Calculated properties

RPBE//r2SCAN+rVV10 predicts that the etch step *Zr + *OH + HF(g) → *Zr-F + H2O(g) (HF turning OH into H2O; once the site has reacted with 1 HF) on clean monoclinic ZrO₂(001) surface (periodic surface cell, 1.07 nm² in area) (remark: not checked against measurements; a barrierless path may exist; a lower path may exist; the surface is metastable, as it has a lower form) has an activation barrier (from the adsorbed state) of 0.53 eV, a transition-state energy (relative to the separated reactants) of 0.26 eV and a reverse barrier (from the adsorbed products) of 0.68 eV.

GGA-PBEsol gives the Ba-In compound BaIn₂ (#74) (crystal structure from r²SCAN, cell edges a, b, c in order of increasing length) a ballistic conductance per area (across the (111) plane) of 0.161 ×10¹⁵ S/m².